Q: What does TPSS give for FeNiB2 [Pmn2_1]?
A: The calculated energy band gap is 0.0 eV.

Q: What does DFT (r2SCAN) give for a two-dimensional (2D) nanosheet of ZrAsBr (two layers, turned 180°, As over Br)?
A: The calculated energy band gap is 1.3 eV.

Task: estimate the optB88-vdW result for HfZr2MoN4 [Cm].
Answer: calculated energy band gap 0.0 eV

Task: estimate the PBE0@PBE result for a two-dimensional (2D) nanosheet of HfSSe (two layers, parallel, S over S).
Answer: calculated energy band gap 2.1 eV

Task: estimate the DFT (PBEsol) result for WMo2 [Fmmm].
Answer: calculated energy band gap 0.0 eV

Task: estimate the PBE0@PBE result for Cd2MgZnS2Se2 [P3m1] (2 + 2 superlattice).
Answer: calculated energy band gap 3.1 eV

Task: estimate the revPBE+D3(BJ) result for SnPbGe2P2As2 [Cm] (2 + 2 superlattice).
Answer: calculated energy band gap 0.0 eV

Q: What does DFT (PBEsol) give for BaAl4 [I4/mmm]?
A: The calculated energy band gap is 0.0 eV.

Q: What does DFT (PBEsol) give for CdMgZn2Se2S2 [P3m1] (4 + 4 superlattice)?
A: The calculated energy band gap is 0.8 eV.

Task: estimate the PBE+D3(BJ) result for SnSi2GeO8 [P-4m2] (1 + 1 superlattice).
Answer: calculated energy band gap 3.4 eV

Q: What does DFT (r2SCAN) give for HfZrCN [P-6m2] (4 + 4 superlattice)?
A: The calculated energy band gap is 0.0 eV.

Q: What does DFT (PBE) give for InAlSb2 [R3m]?
A: The calculated energy band gap is 0.2 eV.

Q: What does DFT (PBEsol) give for SnCdSeS [R3m] (1 + 1 superlattice)?
A: The calculated energy band gap is 0.0 eV.

Q: What does DFT (PBEsol) give for ScGaInN3 [Pm] (1 + 1 superlattice)?
A: The calculated energy band gap is 1.0 eV.

Q: What does PBE0 give for In2GaAlAs2P2 [Cm] (2 + 2 superlattice)?
A: The calculated energy band gap is 2.2 eV.

Q: What does DFT (PBE) give for PdPtGe2 [Pmc2_1] (1 + 1 superlattice)?
A: The calculated energy band gap is 0.0 eV.

Q: What does PBE+D3(BJ) give for CdMg3S4 [Cm]?
A: The calculated energy band gap is 2.7 eV.

Q: What does DFT (r2SCAN) give for 2H-AgCoO2 [P6_3/mmc]?
A: The calculated energy band gap is 1.1 eV.

Task: estimate the r²SCAN+rVV10 result for a two-dimensional (2D) nanosheet of SnS2 (two layers, parallel, S over S).
Answer: calculated energy band gap 1.8 eV

Task: estimate the DFT (LDA) result for ZrTiCr2N4 [P4/mmm] (1 + 1 superlattice).
Answer: calculated energy band gap 0.0 eV

Task: estimate the PBE+D3(BJ) result for a two-dimensional (2D) nanosheet of VS2 (two layers, turned 180°, S over V).
Answer: calculated energy band gap 0.0 eV

Task: estimate the PBE+D3(BJ) result for a sheet of InGaSe2 (two layers, parallel, Se over In).
Answer: calculated energy band gap 1.0 eV

Q: What does DFT (LDA) give for PdIrCo4Pt2 [P2/c] (2 + 2 superlattice)?
A: The calculated energy band gap is 0.0 eV.

Task: estimate the SCAN result for TaSnC2 [P3m1] (2 + 2 superlattice).
Answer: calculated energy band gap 0.0 eV

Task: estimate the PBE+D3(BJ) result for a sheet of ZrSeTe (two layers, parallel, Te over a hollow) (remark: doubtful: the gap is so narrow that the bands may be crossed or inverted).
Answer: calculated energy band gap 0.1 eV

Task: estimate the BLYP result for Na2Sb2S3Te [Cm].
Answer: calculated energy band gap 0.9 eV

Q: What does hybrid DFT (HSE06) give for NbCr2RuCN [Pm] (2 + 2 superlattice)?
A: The calculated energy band gap is 0.0 eV.

Q: What does PBEsol0 give for SiGe [Pmma] (2 + 2 superlattice) (remark: doubtful: differences from other cells or methods may come from unequal k-meshes, smearings or other settings)?
A: The calculated energy band gap is 1.5 eV.
Experimentally, Si0.5Ge0.5 (alloy, amorphous) has an optical gap of 1.43 eV (film, hydrogenated a-Si,Ge:H, about 50 at.% Ge, magnetron sputtered, Tauc plot).

Q: What does DFT (LDA) give for a two-dimensional (2D) nanosheet of Sc2SeTe2?
A: The calculated energy band gap is 0.5 eV.

Task: estimate the hybrid DFT (HSE06) result for a sheet of ZrSSe (two layers, parallel, Se over Zr).
Answer: calculated energy band gap 1.1 eV

Q: What does hybrid DFT (HSE06) give for Pb4MnFeSe4Te2 [P3m1] (1 + 1 superlattice)?
A: The calculated energy band gap is 0.0 eV.

Task: estimate the PW91 result for a two-dimensional (2D) nanosheet of SnBiSbTe4 (two layers, turned 180°, Te over Sb).
Answer: calculated energy band gap 0.5 eV